DFT results

a free-standing ZrO2 slab (parent phase: antipolar orthorhombic Pbca, orientation: (010), cation layers: 6) (clean slab, indexed to a 10.1 × 5.3 × 5.1 Å bulk cell) was studied in PBEsol on r²SCAN+rVV10 geometries (remark: not checked against measurements), where its surface energy (mean of both faces) equals 1.57 J/m², its energy relative to the bulk monoclinic (P21/c) phase equals 460.5 meV per cation, its energy of the crystal that it was cut from relative to the bulk monoclinic (P21/c) phase equals 41.0 meV per cation and its magnitude of the difference between its faces' vacuum levels equals 0.00 eV.
Within r²SCAN+rVV10, a free-standing slab model of the anatase (I41/amd) TiO2 (110) surface containing 12 cation layers (double-sided H2O adsorption, 1 per side per 25 Å² cell) (remark: not checked against measurements) is found to have a mean bond length of OH bound to 2 cations (at the surface) of 2.00 Å and a mean Bader charge of OH bound to 2 cations (at the surface) of -0.61 e.
Within LDA, monoclinic (P21/c) HfO2 with Pr on 6.25% of the cation sites and compensating vacancies on 1.56% of the O sites (stress-free, one quasi-random Hf30Pr2O63 cell) (remark: not checked against measurements) is found to have a mean optical permittivity of 4.96.
hexagonal Ti5Si3 (10-10) (space group P63/mcm, hexagonal) (outer planes as cut: Ti2/Ti2/Ti2Si2/Ti2 at depths of 0.0/0.5/2.2/3.8 Å) was studied in RPBE//rev-vdW-DF2 (remark: not checked against measurements), where its work function equals 3.76 eV. Experiment gives Ti5Si3 (P63/mcm) a work function of 3.71 eV.
Within r²SCAN, a complex of the N vacancy and O incorporated on the N sublattice in wurtzite AlN (ground-state configuration in each charge state) (remark: the pair may not be bound; not checked against measurements) is found to have a lowest principal value of the elastic dipole (positive if it expands the crystal) (charge +2, Fermi level at the valence band top) of -7.4 eV, a middle principal value of the elastic dipole (positive if it expands the crystal) (charge +2, Fermi level at the valence band top) of -6.0 eV and a highest principal value of the elastic dipole (positive if it expands the crystal) (charge +2, Fermi level at the valence band top) of 9.8 eV.
Within vdW-DF2, SiH3 adsorbed on bare W(110) (coverage 0.88 per nm², intact) (remark: the same calculation in r2SCAN+rVV10 missed its lab check; partly dissociated, with a bond stretched by over 18%) is found to have an adsorption energy (negative if bound) of -2.94 eV.
Within r²SCAN-D4//PBE0-D3(BJ), the gas-phase reaction TaO(NH2)3 → TaO(NH2)2 + NH2 (remark: not checked against measurements; a structure keeps a stray imaginary mode) is found to have a bond dissociation enthalpy at 298 K of 412.6 kJ/mol.
the gas-phase dissociation Mo(CO)4(NMe3) → Mo(CO)4 + NMe3 was studied in r²SCAN-D4//ωB97X-D3(BJ) (remark: not checked against measurements), where its bond dissociation energy at 0 K equals 1.43 eV.
Cu2 cluster adsorbed on monolayer MoSe2 (lowest-energy geometry found, no chemical reaction with the support) was studied in rev-vdW-DF2 (remark: the same calculation in r2SCAN+rVV10 missed its lab check), where its binding energy per atom against isolated adatoms (positive if bound) equals 0.47 eV, its energy to detach one atom as an isolated adatom equals 0.93 eV, its energy per atom relative to the bulk metal equals 1.88 eV and its binding energy per atom against free atoms (positive if bound) equals 1.72 eV.
Within PBE0-D3(BJ)//ωB97X-D3(BJ), RuH(PF3)4⁻ formation by electron attachment to gas-phase RuH2(PF3)4 with loss of a neutral hydrogen atom (remark: not checked against measurements) is found to have a thermochemical threshold energy at 0 K of -0.31 eV.
Within scalar-relativistic LDA, a neutral Ti atom interacting with a neutral Au atom in vacuum (lowest-energy electronic solution found, vs. two non-interacting atoms) (remark: not checked against measurements) is found to have an interaction energy (1.3 Å apart) of 36.18 eV, an interaction energy (1.4 Å apart) of 21.87 eV, an interaction energy (1.5 Å apart) of 12.66 eV, an interaction energy (1.6 Å apart) of 6.664 eV, an interaction energy (1.8 Å apart) of 0.274 eV and an interaction energy (2 Å apart) of -2.442 eV.
The reaction Si-H + H2O → Si-OH + H2 of one molecule with one Si-H bond in amorphous SiCN:H dielectric whose H atomic fraction is 39% (represented by Si36N22C28H54) (scission of one typical 1.5 Å bond, first shell of attacked Si: 1 H + 1 N + 2 C, of departing H: 1 Si) was studied in r²SCAN+rVV10 (remark: this method missed its lab check on reaction energies; the glass is a bond-switching model), where its reaction energy (from the free gas and the empty glass, with the by-product removed to the gas, negative if favourable) equals -1.11 eV.
Within r²SCAN, Si incorporated on the Zn sublattice in wurtzite ZnO (charge state +2) is found to have an on-site force constant of Si (softest direction) of 38.1 eV/Å², an on-site force constant of Si (intermediate direction) of 39.4 eV/Å² and an on-site force constant of Si (stiffest direction) of 39.4 eV/Å².
The recoil ejection of Cl from the surface of initially bare TiN(100), then modified (N replaced by 3 Cl: 1.4 per nm²) (kick along the outward normal to the Cl atom, which has 4 Cl-Ti bonds to the surface and lies 0.95 Å below the highest atom, 0.71 nm² cell at 0 K) was studied in r²SCAN molecular dynamics (remark: not checked against measurements; the fragment may still share charge with the slab where its flight was stopped; from the kinematics of one elastic head-on hit from behind, so not a sputtering threshold), where its minimum He ion energy to give the threshold recoil equals 12.9 eV, its minimum Ne ion energy to give the threshold recoil equals 5.10 eV, its minimum Ar ion energy to give the threshold recoil equals 4.73 eV, its minimum Kr ion energy to give the threshold recoil equals 5.64 eV, its minimum Xe ion energy to give the threshold recoil equals 7.04 eV and its minimum electron energy to give the threshold recoil equals 71.2 keV.
Within HSE06 on r²SCAN geometries, a Zn atom (bonded to 4 O at 1.98 to 2.04 Å) in amorphous In-Zn oxide (In:Zn = 1:1) (defect-free, quenched sample 3) (remark: such values missed their lab check; a learned potential made the glass; the sign means little, as η is near 1) is found to have a quadrupole coupling C_Q of ⁶⁷Zn of -18.3 MHz.
Ti-doped tetragonal ZrO2 (P42/nmc) with 9.38% of the cation sites substituted (σ = 0, single SQS configuration, Zr29Ti3O64) was studied in HSE06 (remark: the same calculation in r2SCAN+rVV10 missed its lab check; the cell is held, and may deform if free), where its mean static permittivity (at fixed strain) equals 51.3, its lowest principal static permittivity (at fixed strain) equals 18.8, its middle principal static permittivity (at fixed strain) equals 64.7 and its highest principal static permittivity (at fixed strain) equals 70.5.